First-principles data

Crystal	Space group	Case	Method	Remark	Result
post-reaction complex of the abstraction W(CH3)6 + NH2 → W(CH2)(CH3)5 + NH3 in the gas phase	-	doublet	r²SCAN-D4//ωB97X-D3(BJ)	not checked against measurements	enthalpy at 298 K relative to the separated reactants -76.7 kJ/mol
unterminated a-Al2O3 slab	-	etch step (*Br)(*O)(*OH)2AlBr2 → the surface without it + AlBr3(g) (AlBr3 leaving; once the site has reacted with 3 HBr), at the Al that starts bonded to O at 1.86, O at 1.92, O at 1.96, Br at 2.42, Br at 2.60 and Br at 2.65 Å, whose 1.92 Å bond breaks, whose 1.86 Å bond breaks, whose 1.96 Å bond breaks, 1.11 nm² cell	rev-vdW-DF2//r²SCAN+rVV10	not checked against measurements; one patch of a glass that a learned potential made	reaction energy (to the separated products) 2.49 eV
InMe3 adsorbed on fluorinated bixbyite Y2O3(111), with 9.3 F per nm²	-	coverage 0.52 per nm², intact	r²SCAN+rVV10	one of several forms of this termination	net Bader charge on the adsorbate -0.07 e; vacuum level shift on adsorption 0.25 eV
Ta2C	P-3m1	vanadium replacing Ta, rich limits set by the pure elements or spontaneous vacancies, ignoring other compounds	optB86b-vdW on r²SCAN geometries	not checked against measurements	solution energy (Ta-rich, V from bulk V) 0.50 eV; solution energy (C-rich, V from bulk V) -0.49 eV
amorphous SiOCN with 11 at.% H (Si40O40N18C10H14 model)	-	reaction Si-N + CH3OH → Si-OCH3 + H-N of one molecule with one Si-N bond, at one 1.75 Å bond picked for a low product, with the attacked Si bonded to 2 O and 2 N, and the leaving N to 3 Si at angles of 125° and 126° to the bond	r²SCAN on r²SCAN+rVV10 geometries	not checked against measurements; the glass is a bond-switching model	energy of the molecule beside the bond before it reacts (relative to the free gas and the empty glass) -0.44 eV
MoOCl4* on CH3-precovered Mo(321), 7.2 CH3 nm⁻²	-	1.11 nm² cell	RPBE//rev-vdW-DF2	the same calculation in rev-vdW-DF2 missed its lab check on clean surfaces; the layer rearranges into a higher form than its reference, and a lower one may exist; it may split as it lands; the search may have missed a lower arrangement of the layer	change in adsorption energy from the clean surface (positive if weaker) 4.83 eV
amorphous Ga-Zn oxide (Ga:Zn = 1:5)	-	O atom (bonded to 1 Ga and 2 Zn at 1.79 to 2.00 Å), defect-free, quenched sample 4	HSE06 on r²SCAN geometries	such values missed their lab check; a learned potential made the glass	quadrupole coupling C_Q of ¹⁷O 5.36 MHz
zinc-blende GaP	F-43m	Pt replacing Ga, charge -2, spin 1/2, about Cs symmetry, nucleus: P with 3 Ga at 2.31 to 2.33 Å and 1 Pt at 2.32 Å, 2.32 Å from the atom with the most spin, mean of 2 alike	DFT-HSE06	the isotropic part lacks core polarization	isotropic ³¹P hyperfine coupling a 31.4 MHz; axial ³¹P hyperfine coupling b (A∥ = a + 2b) 12.0 MHz